At the GGA-PBEsol level, a (010)-oriented PbCuF4 surface in C2/m (film thickness 5.7 Å) (remark: doubtful: the cells may differ in a second way, such as a distortion that only some of them made, so their differences needn't come from the stated change) shows an electron affinity of 5.93 eV.
According to r²SCAN, a (110)-oriented IrRh4 surface in I4/m (film thickness 12.7 Å) has a work function of 4.57 eV.
At the MVS level, Au-site Ag in YPtAuIn in F-43m (1/8 substitution) shows a density of states within about 0.4 eV of the Fermi level of 0.463 states/eV per atom.
According to vdW-DF, Ca2YAgSe4 in P2/m has a hole mass (harmonic mean over directions) of 0.599 m_e.
At the GGA-PBEsol level, Pu-site Sc in PuPd5Al2 in C2/m (1/4 substitution) shows a lattice constant a of 5.783 Å, a lattice constant b of 5.782 Å, a lattice constant c of 7.921 Å, a mean distance from the doped site to its 12 nearest neighbours of 2.888 Å and a change in volume per atom of -1.577 %.
According to HSE, a neutral Pd-site vacancy (site 2 of 4) in MoPd9Ag2 in P4/mmm (supercell size: 24 atoms) has a density of states within about 0.4 eV of the Fermi level of 0.589 states/eV per atom.
According to HSE, the (010) surface of Ag2HgSiSeTe3 in Cm (8.8 Å film) has a computed smallest direct gap of 2.070 eV.
At the SOGGA level, a (10-10)-oriented CaAg2In surface in P6_3/mmc (film thickness 4.1 Å) (remark: doubtful: it includes the strain energy of another functional's geometry) shows a surface energy of 1.07 J/m2.
At the WC level, a (001)-oriented MgAg3ZnGa surface in P2_1/m (film thickness 8.9 Å) (remark: doubtful: it includes the strain energy of another functional's geometry) shows a surface energy of 0.96 J/m2.
According to HSE, a (11-20)-oriented Co3Ag surface in P-6m2 (film thickness 6.4 Å) has a work function of 4.08 eV.
At the vdW-DF-cx level, a (10-11) thin film of CoPt4 (film thickness ~7 Å, {733}-oriented with respect to the parent cubic axes, Pd in place of the outermost Pt) shows a computed band gap of 0.00 eV.
At the r2SCAN+D3(BJ)+SOC level, PdGeBi in C2/m (remark: doubtful: it includes the strain energy of another functional's geometry) shows a formation energy of -0.15 eV/atom.